Computed values

According to optB88-vdW//rev-vdW-DF2, N–O bond cleavage in adsorbed NO, leaving N* and O*, on tetragonal MoSi$_2$(112) with Si termination (remark: not checked against measurements; the surface itself rearranges) has a surface reaction energy ΔE, each adsorbate in its own cell of -2.75 eV.
According to rev-vdW-DF2, the decomposition of chemisorbed or physisorbed CH$_3$CH$_2$CH$_2$ to surface-bound CH$_3$CH$_2$CH and H on Ni/Si-terminated NiSi(111) (remark: not checked against measurements) has a surface reaction energy ΔE, each adsorbate in its own cell of 0.09 eV.
According to rev-vdW-DF2, the SiH$_2$N(CH$_3$)$_2$_ads → N(CH$_3$)$_2$_ads + SiH$_2$_ads step on the Ru/Si-terminated surface of CsCl-type RuSi(110) (remark: not checked against measurements) has a surface reaction energy ΔE, each adsorbate in its own cell of 1.01 eV.
According to r2SCAN+rVV10, the reaction H2 → H* + H* (on the surface's metal atoms) on bare cubic TaN(100), distorted (supercell area of 1.54 nm²) (remark: not checked against measurements; a structure isn't fully relaxed; the ideal slab's distortion is peculiar to this cell) has an E(adsorbed products) − E(separated reactants) of -1.17 eV.
At the optB88-vdW//rev-vdW-DF2 level, the reaction Ir(Cp)* → Ir(cyclo[CCHCHCHCH])* + H* on Si-terminated IrSi(011) (axes b < a < c) (remark: this method puts whole depositions too far uphill) shows a surface reaction energy ΔE, each adsorbate in its own cell of 0.52 eV.
At the r2SCAN+rVV10//rev-vdW-DF2 level, the reaction Mo(N(CH3)2)* + H* → Mo* + HN(CH3)2* on Mo(111) (remark: this method puts whole depositions too far uphill) shows a surface reaction energy ΔE, each adsorbate in its own cell of 0.97 eV.
At the ωB97M-V//r2SCAN+rVV10 level, the reaction OH* + pyrrole → NC4H4* + H2O on amorphous HfO$_2$ with 6.7 OH/nm² (supercell area of 1.19 nm²) (remark: not checked against measurements; one patch of a glass that a learned potential made) shows an E(adsorbed products) − E(separated reactants) of -0.48 eV, a net reaction energy with reactants and products at infinite separation of 0.61 eV, a ΔE$_r$ for non-interacting reactants going to non-interacting products, with the surface annealed of 0.14 eV and a product desorption energy of 1.09 eV.
At the rev-vdW-DF2 level, the reaction CH3C(CH2)CH3* → CH3C(CH)CH3* + H* on Rh(111) (remark: not checked against measurements) shows a surface reaction energy ΔE, each adsorbate in its own cell of -0.15 eV.
At the HSE06-D3(BJ)//r2SCAN+rVV10 level, the reaction O-H* + O-SiH2I* → (O)2SiH2* + HI (later ligand exchange; following O-H* + SiH2I2 → O-SiH2I* + HI; the grafted Si is bonded to one O of the surface) on hydroxylated α-Al$_2$O$_3$(0001) with 15.3 bridging OH/nm² (surface supercell of 1.37 nm²) (remark: not checked against measurements) shows a ΔE$_{rxn}$ (separated products, best site found) of 0.75 eV.
According to r2SCAN+rVV10, the reaction Be (adatom) + Al (top layer) → Be (top layer) + Al (adatom) (an adatom's exchange into the top layer) on clean AlAs(110) (1.36 nm² cell) (remark: not checked against measurements) has a ΔE$_{rxn}$ of -0.10 eV.
At the r2SCAN+rVV10//rev-vdW-DF2 level, the decomposition of chemisorbed or physisorbed SiHCl$_3$ to surface-bound SiCl$_3$ and H on Co/Si-terminated CoSi(100) (remark: not checked against measurements; a pose with a barely broken bond is lower; the slab's lower magnetic state isn't used) shows a surface reaction energy ΔE, each adsorbate in its own cell of -0.49 eV.
At the ωB97M-V//r2SCAN+rVV10 level, the reaction O-H* + MoO2Cl2 → O-MoOCl2(OH)* on amorphous TiO2 with 4.1 OH per nm² (1.46 nm² cell) (remark: not checked against measurements; one patch of a glass that a learned potential made) shows an E(adsorbed products) − E(separated reactants) of -1.10 eV.
According to HSE06-D3(BJ)//r2SCAN+rVV10, the etch step (*Si)2GeH2 + H(g) → (*Si)GeH3 + *Si• (H• breaking the Ge-Si back bond, from the Ge side; once the site has reacted with 1 H2) on Si$_{0.5}$Ge$_{0.5}$(100)-(2×1) with one H per dimer atom (site with one Ge atom initially bonded to two H (1.53, 1.54 Å) and two Si (2.39, 2.40 Å), 1.22 nm² surface cell) (remark: not checked against measurements; one random arrangement of the alloy) has a reaction energy from the separated reactants to the product of -0.90 eV.
According to optB88-vdW//r2SCAN+rVV10, the reaction [C6H6N]* + MoOF4 → F* + [C6H6N]MoOF3* at a full inhibitor layer of aniline (bound by aniline → C6H6N* + ½ H2; 4.5 per nm²) on TiN (100), bare (supercell area of 1.78 nm²) (remark: not checked against measurements; other bonds change too) has a net reaction energy with reactants and products at infinite separation of 0.41 eV.
At the rev-vdW-DF2 level, the surface reaction C$_2$H$_4$* + O* ⟶ CH$_2$CH* + OH* on the Ru(0001) slab (remark: not checked against measurements) shows a surface reaction energy ΔE, each adsorbate in its own cell of 0.42 eV.
According to rev-vdW-DF2, the elementary step Al(CH$_3$)$_3$Cl* + * → Al(CH$_3$)$_2$Cl* + CH$_3$* on Cu(111) (remark: this method puts whole depositions too far uphill) has a surface reaction energy ΔE, each adsorbate in its own cell of -0.35 eV.
At the r2SCAN+rVV10//rev-vdW-DF2 level, the reaction Nb(N(CH3)2)2* + H* → Nb(N(CH3)2)* + HN(CH3)2* on Si-terminated NbSi2(10-12) (remark: this method puts whole depositions too far uphill) shows a surface reaction energy ΔE, each adsorbate in its own cell of 0.44 eV.
At the RPBE//rev-vdW-DF2 level, the reaction HCHO* → CH2* + O* on Si-terminated ZrSi2(021) (axes c < a < b) (remark: not checked against measurements) shows a surface reaction energy ΔE, each adsorbate in its own cell of -1.29 eV.
According to RPBE//rev-vdW-DF2, the reaction C2H5* → C2H4* + H* on Al-terminated θ-CuAl2(001) precovered with 4.1 C2H5 per nm² (A = 1.46 nm²) (remark: not checked against measurements; the surface itself rearranges) has a surface reaction energy ΔE, each adsorbate in its own cell of 0.39 eV.
According to rev-vdW-DF2//r2SCAN+rVV10, the reaction MoCl5 → MoCl4* + Cl* at a full inhibitor layer of acetylacetone (enol) (bound by Hacac → C5H7O2* + H*; 2.6 per nm²), less one molecule per cell, on bare C54-TiSi2(001) (1.57 nm² cell) (remark: not checked against measurements; other bonds change too; the inhibitors move aside, over an unknown barrier; the slab has a lower form) has an E(adsorbed products) − E(separated reactants) of -5.71 eV.
At the RPBE//r2SCAN+rVV10 level, the reaction SiH2Cl* → SiH2* + Cl* (decomposition of an adsorbed fragment; the group's Cl moves to a surface Si atom that is two bonds from its site, and its Si atom bonds to a surface Si atom that is two bonds from its site) at the two atoms of one dimer (Si-SiH2Cl and Si-Cl) on otherwise adsorbate-free Si(001) 2×1 surface with one C atom in the subsurface directly under the adsorption site (surface supercell of 2.36 nm²) (remark: not checked against measurements) shows an E$_{rxn}$ to the product, at the best site located of -1.11 eV.
According to r2SCAN+rVV10, the reaction Si-Si + HF → Si-F + H-Si of one molecule with one Si-Si bond in amorphous SiC:H with a hydrogen content of 42 at.% (simulation cell Si$_{40}$C$_{44}$H$_{60}$) (at one 2.49 Å bond picked for a low product, with the attacked Si bonded to 1 H, 2 C and 1 Si, and the leaving Si to 3 C and 1 Si at angles of 98°, 107° and 135° to the bond) (remark: this method missed its lab check on reaction energies; the glass is a bond-switching model) has an overall reaction energy from the free gas molecule and guest-free glass to the product (negative if downhill) of -2.19 eV.
At the RPBE//rev-vdW-DF2 level, the reaction SiI3CH3* → SiI2CH3* + I* on Si-terminated TaSi2(10-12) (remark: not checked against measurements; the surface itself rearranges) shows a surface reaction energy ΔE, each adsorbate in its own cell of -0.99 eV.
According to RPBE//r2SCAN+rVV10, the reaction O-Hf(NEtMe)3* + OH → O-Hf(NEtMe)2(NMeCHMe)* + H2O (hydrogen abstraction by a radical; following O-H* + Hf(NEtMe)4 → O-Hf(NEtMe)3* + HNEtMe; the grafted Hf is bonded to one O and one OH of the surface) on α-cristobalite SiO$_2$(101) with 4.9 single Si-OH groups per nm² (surface supercell of 1.63 nm²) (remark: not checked against measurements) has a net reaction energy including product desorption, from separated reactants to separated products of -1.43 eV.
According to rev-vdW-DF2, the reaction Al(acac)I* → AlI* + acac* on Al/Rh-terminated RhAl(110) (acac: acetylacetonate) (remark: this method puts whole depositions too far uphill; a pose with a barely broken bond is lower) has a surface reaction energy ΔE, each adsorbate in its own cell of 1.09 eV.
According to rev-vdW-DF2, the reaction RuH(PF3)2* → Ru(PF3)2* + H* on Al-terminated RuAl(100) (remark: this method puts whole depositions too far uphill) has a surface reaction energy ΔE, each adsorbate in its own cell of 0.35 eV.
At the optB88-vdW//rev-vdW-DF2 level, the reaction H2O2* + Cl* → OOH* + HCl* on Ir(111) (remark: not checked against measurements) shows a surface reaction energy ΔE, each adsorbate in its own cell of 1.04 eV.
According to r2SCAN+rVV10, the reaction Cl* + H* → HCl(g) (recombinative desorption) with one atom from each of two neighbouring top atoms that aren't dimerised (SiH-Cl and GeH-H) on otherwise hydrogen-terminated Si(001) 2x1 surface (surface supercell of 2.36 nm²) (remark: not checked against measurements) has an overall reaction energy, products separated of 0.79 eV, a ΔE(ads. products), pre-desorption reaction energy of 0.65 eV and an E$_{des}$ of the gaseous product of 0.14 eV.
According to r2SCAN+rVV10//rev-vdW-DF2, the reaction Hf(N(CH3)2)2* + H* → Hf(N(CH3)2)* + HN(CH3)2* on Si-terminated HfSi(210) (axes b < c < a) (remark: this method puts whole depositions too far uphill) has a surface reaction energy ΔE, each adsorbate in its own cell of 0.73 eV.
At the RPBE//rev-vdW-DF2 level, Co(PF$_3$)$_2$(ads) → Co(PF$_3$)(ads) + PF$_3$(ads) on CoSi$_2$(111) with Si termination (remark: this method puts whole depositions too far uphill) shows a surface reaction energy ΔE, each adsorbate in its own cell of -0.87 eV.
According to optB88-vdW//rev-vdW-DF2, C$_2$H$_5$* decomposition to CH$_3$* + CH$_2$* on an Al-terminated γ-TiAl(110) slab (remark: not checked against measurements) has a surface reaction energy ΔE, each adsorbate in its own cell of -0.15 eV.
At the r2SCAN on r2SCAN+rVV10 geometries level, the reaction B-O + NH3 → B-NH2 + H-O of one molecule with one B-O bond in amorphous Si$_{30}$B$_8$O$_{72}$ (borosilicate glass, 4 B : 15 Si) (single site chosen for a low-energy product: bond length 1.37 Å, B under attack with 3 O neighbors, departing O with 2 B neighbors and a bond angle of 130°) (remark: the same calculation in r2SCAN+rVV10 missed its lab check on reaction energies; the glass is a bond-switching model) shows an overall reaction energy from the free gas molecule and guest-free glass to the product (negative if downhill) of -0.47 eV.